First-principles data

Fm-3m Al(111) on C2/c SrGeO3(10-1) was studied in r2SCAN+rVV10 (remark: this method failed a lab check: work of separation), where its work of separation equals 0.70 J/m2. Within r²SCAN, Hf3Mn on amorphous Al2O3 (remark: a learned potential made the glass) is found to have a separated-electrode WF of 3.445 eV and a work per unit area to separate the interface without relaxation of 3.668 J/m2.